Simulation summary

* hexagonal VW4C5 [P-6m2, no. 187]: DFT (PBEsol) formation energy -0.22 eV per atom
* InGaSe2, sheet: DFT (PBE) computed smallest direct gap 1.440 eV
* PbBi2TiO6 [R3], +2% biaxial strain in the (0001) plane, other dimensions held: LDA+U hole mass (harmonic mean over directions) 0.941 m_e, energy relative to the unstrained cell 12.72 meV/atom, mean in-plane stress, positive in tension 6.652 GPa
* cubic Ca6BiPbN2 [Fm-3m, no. 225]: r2SCAN+SOC formation energy -1.07 eV per atom
* orthorhombic NaMgVO4 [Cmcm, no. 63], -1% uniaxial strain along [001]: DFT (PBEsol) energy relative to the unstrained cell 0.542 meV/atom, uniaxial stress, positive in tension -1.302 GPa
* rhombohedral LiTaN2 [R-3m, no. 166]: MACE-MPA-0+D3(BJ) (machine-learned potential) lowest optical phonon at the zone centre (negative if imaginary) -190.3 cm⁻¹
* InGa2Al2P5 [R3m], -1.5% biaxial strain in the (11-20) plane: GFN1-xTB (tight binding) volume 22.2 Å³ per atom
* monoclinic TaMoN2 [C2/m, no. 12], -1.6% uniaxial strain along [010]: PET-MAD-S 1.6 (machine-learned potential) volume 10.3 Å³ per atom
* L10 PdZn, -2% uniaxial strain along [100]: DFT (PBE) computed band gap 0.00 eV
* orthorhombic TaNbAl6 [Cmmm, no. 65], -0.75% biaxial strain in the (010) plane: DFT (PBEsol) density of states within about 0.2 eV of the Fermi level 0.135 states/eV per atom, energy relative to the unstrained cell 1.908 meV/atom, mean in-plane stress, positive in tension -2.654 GPa
* tetragonal MgHgI4 [P-4m2, no. 115]: r2SCAN+D3(BJ) computed band gap 2.18 eV
* Cu2ZnSnO4 [I-4]: DFT (PBEsol) formation energy -0.96 eV per atom
* hexagonal Sc2AgSnN4 [P-6m2, no. 187]: DFT-LDA computed band gap 0.00 eV
* trigonal Ca2NH (calcium nitride hydride) [P-3m1, no. 164], on the lattice of Ca2NF: SevenNet-0+D3(BJ) (machine-learned potential) bulk modulus 55 GPa
* trigonal TiMoN2 [P3m1, no. 156]: r2SCAN meta-GGA density of states within about 0.2 eV of the Fermi level 0.397 states/eV per atom, mean Fermi velocity 2.543 10⁵ m/s
* trigonal HfMoCN [P3m1, no. 156]: DFT (PBEsol) (remark: without LO-TO splitting) highest zone-center phonon 630 cm⁻¹
* tetragonal CoPt2Si6 [I4/mmm, no. 139]: AM05 computed band gap 0.00 eV
* BeCd2ZnSe4 [Pm], +0.75% biaxial strain in the (100) plane: PET-MAD-S 1.6 (machine-learned potential) volume 24.4 Å³ per atom
* trigonal Sc3InGa2N6 [P3m1, no. 156]: DFT (PBEsol) volume 10.8 Å³ per atom
* trigonal Ga5Al3Se8 [P3m1, no. 156], -1% biaxial strain in the (0001) plane: PBEsol+D3(BJ) hole mass (harmonic mean over directions) 0.360 m_e
* orthorhombic LuFe10Si2 [Immm, no. 71]: DFT (PBE) magnetic moment 1.55 μB per atom
* trigonal Co5Ag2Cu [P3m1, no. 156]: MACE-MPA-0 (machine-learned potential) lowest optical phonon at the zone centre (negative if imaginary) 35.03 cm⁻¹
* hexagonal HfZrN2 [P-6m2, no. 187], on the lattice of HfTiN2: vdW-DF-cx density of states within about 0.2 eV of the Fermi level 0.241 states/eV per atom, mean Fermi velocity 6.754 10⁵ m/s
* SnGeSe4, two-dimensional structure: DFT (PBE) ionization energy 5.82 eV
* tetragonal Mn3S2Se [I-4m2, no. 119], -1.2% biaxial strain in the (001) plane: DFT (PBE) (remark: not the ground state) lattice constant a 4.009 Å, lattice constant c 17.48 Å, density 3.641 g/cm³, mean distance to the nearest neighbour 2.459 Å, shortest distance from Se to its first shell of neighbours 2.551 Å, longest distance from Se to its first shell of neighbours 2.551 Å
* trigonal TiSn3S5Se3 [P3m1, no. 156], +1.2% uniaxial strain along [1-100]: PBE+D3(BJ) (remark: doubtful: the cells may differ in a second way, such as a distortion that only some of them made, so their differences needn't come from the stated change) computed band gap 0.31 eV
* trigonal Al3As2Sb [P3m1, no. 156]: r2SCAN meta-GGA (remark: without LO-TO splitting) highest zone-center phonon 374 cm⁻¹
* IrRu3O8 [Cmmm]: WC (remark: doubtful: it includes the strain energy of another functional's geometry) formation energy -1.06 eV per atom
* hexagonal MgGa2P2 [P63/mmc, no. 194]: PET-OMAD-S (machine-learned potential) lowest optical phonon at the zone centre (negative if imaginary) 54.33 cm⁻¹
* monoclinic ZrCS [C2/m, no. 12]: AM05 density of states within about 0.2 eV of the Fermi level 0.246 states/eV per atom
* rhombohedral GaAl3N4 [R-3m, no. 166], +0.75% biaxial strain in the (11-20) plane: DFT (PBE) energy relative to the unstrained cell 1.775 meV/atom, mean in-plane stress, positive in tension 4.463 GPa
* cubic perovskite CsCaF3 [Pm-3m]: MACE-MPA-0 (machine-learned potential) volume 19.4 Å³ per atom